We ran ωB97X-D3(BJ) on the transition state of the gas-phase ligand exchange Ti(CH3)2Cp2 + Zn(C2H5)2 → Ti(C2H5)(CH3)Cp2 + Zn(C2H5)(CH3) (on the singlet surface) and found that its Zn-C distance (forming bond) is 2.11 Å and its Mayer bond order of the incipient Zn···C bond is 0.62.
We ran ωB97X-D3(BJ) on the transition structure for formation of SiCl(CH₂CH₃)₃ and Zn(C₂H₅)(CH₃) via gas-phase ligand exchange of SiCl(CH₂CH₃)₂(CH₃) with Zn(C₂H₅)₂ (on the singlet surface) and found that its Zn-C distance (forming bond) is 2.03 Å and its Mayer bond order of the incipient Zn···C bond is 0.70.